Simulation summary

When the Os$_{Al}$ defect in corundum (aluminum(III) oxide) (charge +3, spin 1, about C1 symmetry, nucleus: O with 1 Os at 1.84 Å and 3 Al at 1.94 to 2.19 Å, 1.84 Å from the atom with the most spin) is calculated with DD-PBE0 on HSE06 geometries, the isotropic hyperfine parameter a for ¹⁷O is -4.46 MHz, the anisotropic part b of the ¹⁷O hyperfine interaction (A∥ = a$_{iso}$ + 2b) is -10.8 MHz, the quadrupolar coupling constant χ of oxygen-17 is 3.66 MHz and the net spin within the atom's Voronoi cell is 0.116 electrons. We ran HSE06 on r2SCAN geometries on a Zn atom (bonded to 4 O; to 5 O without the defect; 2.23 Å from the defect) at an O vacancy with one H 4.4 Å away (charge -1; as H on metal; the missing O was bonded to 2 In and 2 Zn; the metals nearest to the vacant site are In at 1.8 Å, In at 2.0 Å, Zn at 2.2 Å, Zn at 3.2 Å and In at 3.5 Å) in amorphous In-Zn oxide (In:Zn = 2:1) (remark: such values missed their lab check; a learned potential made the glass; the structure isn't a minimum in HSE06; it may ionize in a larger cell; metals trap two of the electrons, and in HSE06 such forms are almost never as stable as charge +1) and found that its ⁶⁷Zn quadrupole coupling constant (C_Q) is 47.6 MHz. When the gas-phase oxidative-addition pathway from Pt(CH$_3$)$_2$(CO) + GeH$_4$ to PtH(GeH$_3$)(CH$_3$)$_2$(CO) is calculated with ωB97M-V//ωB97X-D3(BJ) (remark: this method missed its lab check on transition metals' reaction enthalpies; a species has a lower, rearranged form; the bond is only partly broken in the product), the H(products) − H(reactants) at 298 K is -75.1 kJ mol⁻¹, the ΔG$_r$ at 1 bar and 100 °C is -21.9 kJ mol⁻¹, the ΔG$_r$ at 1 bar and 200 °C is -7.2 kJ mol⁻¹, the ΔG$_r$ at 1 bar and 300 °C is 7.3 kJ mol⁻¹ and the ΔG$_r$ at 1 bar and 400 °C is 21.7 kJ mol⁻¹. We ran r2SCAN ΔSCF on r2SCAN+rVV10 geometries on a Ti atom (in C6H18N3Ti; bonded to 3 N, and to Ge of the surface) of the adsorbed product of the step Ti(NMe2)4 → Ti(NMe2)3* + NMe2* on bare Ge(100), with buckled dimers (p(2×2)) (coverage 0.78 per nm²) (remark: its lab check passed, but had no case like this; its calibration, in a metal, may not carry over; the product may have lower forms; less sure, as electrons probably drifted into a level that the hole pulls down; less sure for a transition metal in a compound) and found that its BE(Ti 2p3/2) relative to E$_{vac}$ of the surface prior to adsorption (single-line experimental calibration) is 460.43 eV. We ran PBEsol on HSE06 geometries on Ga on Si's site next to Ga on Si's site in α-quartz SiO2 [P3221] (charge -1, spin 1/2, about C1 symmetry, nucleus: Ga with 4 O at 1.77 to 1.92 Å, part of the defect, 1.92 Å from the atom with the most spin) (remark: the isotropic part lacks core polarization) and found that its isotropic hyperfine parameter a(⁶⁹Ga) is -77.3 MHz and its b(⁶⁹Ga) (axial hf term, A∥ = a + 2b) is -1.78 MHz. When NiCl$_2$ on the Al-precovered (12.8 atoms nm⁻²), Al/Ni-terminated NiAl(110) surface (surface cell area 0.94 nm²) is calculated with rev-vdW-DF2 (remark: this method missed its lab check on clean surfaces; it may split as it lands), the adsorption energy (negative values indicate binding) is -4.65 eV and the change in E$_{ads}$ with respect to the pristine surface (positive = less strongly bound) is -1.55 eV. When the reaction Ta-O + H2S → Ta-SH + H-O of one molecule with one Ta-O bond in glassy Ta$_2$O$_5$ (one representative site, d(Ta–O) = 2.02 Å, ∠Ta–O–Ta = 167°, attacked Ta bound to 6 O, leaving O to 2 Ta) is calculated with r2SCAN+rVV10 (remark: barely checked against measurements; a learned potential made the glass; probably about 0.2 eV too low, to judge by coupled cluster on molecules; the search is unsure in glasses with a metal; the attacked bond doesn't fully break), the transition state energy E$_{TS}$ (referenced to the free gas and pristine glass) is 2.49 eV. When an O atom (neighbours Ga at 1.81 Å (which has 4 O), Ga at 1.86 Å (3 O), Zn at 1.98 Å (4 O); 3.56 Å from the defect) at an O vacancy holding one H (charge 0; as H on metal; the missing O was bonded to 1 Ga and 3 Zn; nearest metals Zn at 1.6 Å, Ga at 1.9 Å, Zn at 2.3 Å, Zn at 2.3 Å and Ga at 3.2 Å) in amorphous Ga-Zn oxide (Ga:Zn = 1:5) is calculated with HSE06 on r2SCAN geometries (remark: not checked against measurements; a learned potential made the glass; it may ionize in a larger cell; this form is never the stable one in HSE06), the A$_{iso}$(¹⁷O) is -66.3 MHz, the ¹⁷O hyperfine tensor eigenvalue closest to zero is -55.6 MHz, the principal ¹⁷O HFCC (middle in magnitude) is -56.5 MHz and the largest-magnitude ¹⁷O A-tensor principal component is -86.7 MHz. When TaI$_5$* dissociation to TaI$_4$* + I* on the (110) face of Al-terminated Al$_3$Ta carrying 3.6 CH$_3$CH(CH$_2$)CH$_3$ per nm² (surface cell area 1.4 nm²) is calculated with RPBE//rev-vdW-DF2 (remark: the layer rearranges into a higher form than its reference, and a lower one may exist; the reactant is unbound in this method, so this means little), the activation energy from the adsorbed reactant is 0.14 eV. We ran r2SCAN+rVV10 on the reaction B(C2H5)2* → BH(C2H5)* + C2H4(g) (β-hydride elimination; the group's β H atom goes to the B atom that bore the alkyl) at the two atoms of one dimer (Ge-B(C2H5)2 and Ge-H) on otherwise H-covered Si(001)-2×1, with its top layer of Ge (2.36 nm² supercell) (remark: not checked against measurements) and found that its reaction energy ΔE with the products at infinite separation is 1.73 eV. When the substitutional-interstitial Mn-O pair (Mn on the Ru site) in hexagonal Ru (elemental ruthenium) [P6$_3$/mmc, no. 194] (96-site cell, d$_{pair}$ = 3.22 Å, 2 host neighbors in common, CN(O–Ru) = 4) is calculated with PBEsol on rescaled r2SCAN geometries (remark: not checked against measurements; the functionals find different magnetic states), the binding energy (positive for attraction) is -0.017 eV. When an O atom (bonded to 3 In and 1 Zn; 2.80 Å from the defect) at an O vacancy holding one H (charge -1; as H on metal; the missing O was bonded to 4 In; nearest metals In at 2.1 Å, In at 2.1 Å, In at 2.5 Å, In at 2.6 Å and In at 2.8 Å) in amorphous mixed oxide of indium, gallium and zinc in the atomic proportions 3:1:1 is calculated with r²SCAN (remark: not checked against measurements; a learned potential made the glass; it may ionize in a larger cell; metals trap two of the electrons, and in HSE06 such forms are almost never as stable as charge +1; without the cell's charged background, about 0.2 eV higher per unit of positive charge; with the core hole its sign may differ), the initial-state O 1s binding energy relative to the average for oxygen in the defect-free film is -0.28 eV and the change in the atom's initial-state O 1s binding energy on introducing the defect is -0.13 eV. We ran r²SCAN on the N$_{O}$–N$_{O}$ center in orthorhombic HfO$_2$ (hafnium(IV) oxide) [Pca2$_1$, no. 29] (charge +3, at a 3-fold site of O and a 4-fold site of O, C1 symmetry, atom: one of the defect's two N, with 1 N and 3 Hf as neighbours) and found that its largest wavenumber from the one-atom partial Hessian (rest of the lattice frozen) is 1403 cm-1, its Einstein wavenumber along the intermediate principal axis (all other atoms fixed) is 322 cm-1 and its single-atom vibrational frequency in the softest direction with all other atoms frozen is 257 cm-1. We ran r²SCAN on an O atom (bonded to 1 Ga and 3 Zn; to 1 Ga and 2 Zn without the defect; 2.52 Å from the defect) at interstitial H (charge -1; as H on metal; nearest metals Zn at 1.7 Å, Zn at 1.7 Å, Ga at 2.6 Å, Ga at 3.0 Å and Zn at 3.4 Å) in Ga-Zn-O in the amorphous phase (Ga:Zn at. ratio 1:1) (remark: such values missed their lab check; a learned potential made the glass; the structure isn't a minimum in HSE06; usually not the lowest form at this charge) and found that its ¹⁷O NMR quadrupolar coupling parameter C_Q is 2.46 MHz and its quadrupolar asymmetry parameter η$_Q$ is 0.78. We ran G0W0@ωB97X-D3(BJ)//ωB97X-D3(BJ) on gaseous SnMe(NMe2)2 (name: bis(dimethylamido)(methyl)tin) (remark: not checked against measurements) and found that its negative of the energy of occupied level 19 relative to vacuum, counted from the highest, degenerate levels grouped is 22.0 eV, its negative of the energy of occupied level 20 relative to vacuum, counted from the highest, degenerate levels grouped is 22.6 eV and its negative of the energy of occupied level 21 relative to vacuum, counted from the highest, degenerate levels grouped is 27.0 eV. When a (30-32) slab of hexagonal Co (cobalt metal) [P6$_3$/mmc, no. 194] (unreconstructed stepped surface, (10-11) terraces with closely spaced top two planes, edge termination second lowest in PBEsol energy, with 6-fold coordinated Co as its least coordinated atom) is calculated with LDA on rescaled PBEsol geometries (remark: not checked against measurements), the vacuum work function is 5.0 eV. Experiment gives Co (phase not stated) a work function of 5 eV (clean surface in vacuum). When a C atom (in C2H3O2; bonded to 3 H and C) of reacted acetic acid (split into C2H3O2 (on Zr) and H (on O)) on hydroxyl-covered monoclinic ZrO$_2$(001) with a bridging OH density of 7.5 × 10¹⁴ cm⁻² (surface concentration Γ = 0.93 nm⁻²) is calculated with r2SCAN on r2SCAN+rVV10 geometries (remark: other products may be lower), the ground-state q$_{Bader}$(C) is -0.04 e, the Bader atomic charge q(C) in the core-hole final state, hole charge counted is -1.10 e and the number of electrons gained by the adsorbate on core-hole formation from Bader analysis, which overestimates the charge transfer is 0.12. When a lone Mn adatom at a step of Rh(100) whose edge runs along a close-packed row is calculated with transition-state theory on PBEsol (remark: the same calculation in r2SCAN+rVV10 missed its lab check on barriers), the terrace hopping rate per path at 25 °C is 1.9 s⁻¹, the terrace hopping rate per path at 100 °C is 560 s⁻¹, the terrace hopping rate per path at 250 °C is 360000 s⁻¹ and the terrace hopping rate per path at 400 °C is 1.3e+07 s⁻¹. When Cu on Mg's site in MgO [Fm-3m] (charge 0, spin 1/2, about D4h symmetry, nucleus: O with 5 Mg at 2.06 to 2.10 Å and 1 Cu at 2.16 Å, 2.16 Å from the atom with the most spin, mean of 4 alike) is calculated with r2SCAN on HSE06 geometries, the quadrupolar coupling constant χ of oxygen-17 is -1.11 MHz and the net spin within the atom's Voronoi cell is 0.026 electrons. When an O atom (neighbours Ga at 1.80 Å (which has 4 O), Ga at 1.83 Å (4 O), Ga at 1.92 Å (5 O)) in non-crystalline Ga$_2$O$_3$ (quenched structure 5, no defects, broadening of 1 eV, energy axis shifted so the ZnO peak matches experiment) is calculated with LAK with a full core hole on r2SCAN geometries (remark: not checked against measurements; a learned potential made the glass), the O K-edge absorption intensity at the top of peak 1 of 4 (as a cross section) is 1.09 Mb, the σ$_{peak}$ (O K-edge, 2nd of 4 peaks) is 0.80 Mb, the O K-edge XANES peak cross-section (peak 3 of 4) is 0.89 Mb and the cross section at the 4th of 4 maxima in the O K-edge XANES is 0.45 Mb. When a single Ni adatom at a square-microfacet (A-type) step on the Os(0001) surface is calculated with transition-state theory on RPBE with r2SCAN+rVV10's prefactor (remark: the same calculation in r2SCAN+rVV10 missed its lab check on barriers), the terrace hopping rate per path at 25 °C is 5.5e+06 s⁻¹, the terrace hopping rate per path at 100 °C is 8.3e+07 s⁻¹, the terrace hopping rate per path at 250 °C is 1.8e+09 s⁻¹ and the terrace hopping rate per path at 400 °C is 1e+10 s⁻¹. When interstitial helium atom at a 90° Shockley partial dislocation in cubic Si (elemental silicon) [Fd-3m, no. 227] (Burgers vector 1/6⟨112⟩, line along ⟨110⟩, glide plane (111), core structure: glide set, with the double-period reconstruction, one defect per 15.4 Å of line) is calculated with r²SCAN (remark: this method missed its lab check), the E$_b$ to the dislocation (E$_b$ > 0 attractive), E$_F$ − E$_{VBM}$ = 0.07 eV is 0.56 eV and the E$_b$ to the dislocation (E$_b$ > 0 attractive), E$_F$ − E$_{VBM}$ = 0.59 eV is 0.56 eV. When gaseous MgMe2 (name: dimethylmagnesium) is calculated with G0W0@ωB97X-D3(BJ)//ωB97X-D3(BJ) (remark: not checked against measurements), the negative of the energy of occupied level 2 relative to vacuum, counted from the highest, degenerate levels grouped is 10.3 eV, the negative of the energy of occupied level 3 relative to vacuum, counted from the highest, degenerate levels grouped is 13.2 eV and the negative of the energy of occupied level 4 relative to vacuum, counted from the highest, degenerate levels grouped is 21.1 eV. When GaN(0001) (0.75 ML NH$_2$ and 0.25 ML NH$_3$ filling the Ga top sites) + 1.9 HCl adsorbed per nm² (1.05 nm² surface cell) is calculated with r2SCAN+rVV10 (remark: a rebuilt layer, which a real surface needn't reach; the polar slab has an unscreened field), the number of severed backbonds in the slab cell is 3. When the loss of one H atom from adsorbed CH$_3$CH(CH$_3$)NCCH$_3$ to the Co/Si-terminated CoSi$_2$(110) surface, leaving CH$_3$CH(CH$_2$)NCCH$_3$* and H* is calculated with RPBE//rev-vdW-DF2 (remark: not checked against measurements), the Δ$_r$E for separately adsorbed species is 0.44 eV. We ran PBEsol on the band of the skeletal bend at CH bonded to two C, Ir and Pt (mixed with the skeletal bend at CH bonded to two C and Pt; the lower in wavenumber of 2 such; one mode per cell) at the reacting site after the step Pt(MeCp)Me3 → C9H15Pt* + H* (Pt(MeCp)Me3 dissociates at a C-H bond of the ring's methyl) on pristine Ir(111) (cell area 1.0 nm²) (remark: such values missed their lab check in r2SCAN+rVV10; the product may have lower forms) and found that its band position (harmonic approximation) is 455 cm-1. We ran PBEsol ΔSCF on r2SCAN+rVV10 geometries on a C atom (in C12H30N4W; bonded to 3 H and C; one of 6 alike) of reacted W(NtBu)2(NMe2)2 (split into C10H24N3W (on N and Ta) and C2H6N (on Ta)) on bare cubic TaN(100), distorted (coverage 0.65 per nm²) (remark: its lab check passed, but had no case like this; the thin slab distorts; the surface is metastable, as it has a lower form; the slab is probably too thin, so it may be 0.4 eV off; other products may be lower; the hole is probably overscreened in this small cell) and found that its C 1s binding energy (referenced to the Fermi level, calibrated to one measured line) is 285.33 eV. We ran LAK on r2SCAN geometries on an O atom (bonded to 2 In and 2 Ga; 3.61 Å from the defect) at an O vacancy (charge 0; the missing O was bonded to 2 In and 2 Ga; nearest metals In at 1.8 Å, Ga at 1.8 Å, In at 2.1 Å, Ga at 2.3 Å and Ga at 3.7 Å) in In-Ga-O in the amorphous phase (In:Ga at. ratio 2:1) (remark: such values missed their lab check; a learned potential made the glass; the sign means little, as η is near 1) and found that its ¹⁷O NMR quadrupolar coupling parameter C_Q is 3.66 MHz. When an O atom (bonded to 2 In and 2 Zn; 3.15 Å from the defect) at interstitial H (charge -1; as H on metal; nearest metals Ga at 1.7 Å, Zn at 1.8 Å, Zn at 2.3 Å, Ga at 2.4 Å and Ga at 3.5 Å) in amorphous mixed oxide of indium, gallium and zinc in the atomic proportions 1:1:2 is calculated with r²SCAN (remark: such values missed their lab check; a learned potential made the glass; usually not the lowest form at this charge), the ¹⁷O NMR quadrupolar coupling parameter C_Q is -4.44 MHz and the quadrupolar asymmetry parameter η$_Q$ is 0.52. We ran HSE06 on the Se$_{P}$–V$_{P}$ center in InP (indium monophosphide) (charge +1, spin 1/2, about C1 symmetry, nucleus: In with 4 P at 2.55 to 2.57 Å, 8.4 Å from the atom with the most spin) (remark: this charge is never the stable one) and found that its net spin within the atom's Voronoi cell is 0.016 electrons, its spin-up minus spin-down s occupation in the atom's PAW sphere is 0.005 electrons, its PAW-sphere p spin population of the atom is 0.010 electrons and its integrated d spin density inside the atomic PAW sphere is 0.002 electrons. We ran PBEsol on HSE06 geometries on C on Si's site next to Ge on Si's site in beta-Si3N4 [P63/m] (charge -1, spin 1/2, about C1 symmetry, nucleus: Si with 4 N at 1.73 to 1.75 Å, 2.71 Å from the atom with the most spin) and found that its net spin within the atom's Voronoi cell is 0.017 electrons. We ran PBEsol on r2SCAN+rVV10 geometries on a RuAl(110)/Pca2_1-Hf$_{0.5}$Zr$_{0.5}$O$_2$(001)/RuAl(110) heterostructure under short-circuit boundary conditions (8 cation planes thick, ordered alloy, CsCl-type RuAl strained to fit the film, abrupt single-domain model, polarization counted from cubic fluorite, with 1 O removed for each outermost cation at its top interface, polarized away from the top interface) (remark: not checked against measurements; includes any change in the interface's reconstruction) and found that its O extraction energy from the stoichiometric interface (μ$_O$ from O$_2$ at 0 K, no correction applied) is 3.60 eV per O removed.